Computed values

SnGeO2 (space group P4mm) (-1.5% biaxial strain in the (001) plane) was studied in rVV10, where its lattice constant a equals 3.720 Å, its lattice constant c equals 4.765 Å, its density equals 5.625 g/cm³, its mean distance to the nearest neighbour equals 2.148 Å, its shortest distance from Sn to its first shell of neighbours equals 2.236 Å and its longest distance from Sn to its first shell of neighbours equals 2.236 Å.